We ran HSE on the point defect Au_Ti in tetragonal strontium titanium trioxide (charge -2, spin 1/2, about C1 symmetry, nucleus: Ti with 6 O at 1.84 to 2.09 Å, 3.92 Å from the atom with the most spin) (remark: hardly checked against measurements for such a metal; this charge is never the stable one; some of the distortion may be the host's own) and found that its isotropic part of the ⁴⁷Ti hyperfine tensor is -6.86 MHz and its ⁴⁷Ti anisotropic hyperfine coupling b (A∥ = a + 2b) is -1.41 MHz.